Crystal	Case	Functional	Remark	IR intensity per cell with the field normal to the surface [km/mol]
hydroxylated (101) face of α-cristobalite SiO2 with 4.9 OH nm⁻² present as single silanols	band of the O-H stretch of weakly hydrogen-bonded OH bonded to Si (the lower in wavenumber of 2 such; 4 modes per cell) at the reacting site before the step O-H* + HfCp2Cl2 → O-Hf(C5H5)2Cl* + HCl, 1.6 nm² cell	rev-vdW-DF2	not checked against measurements	66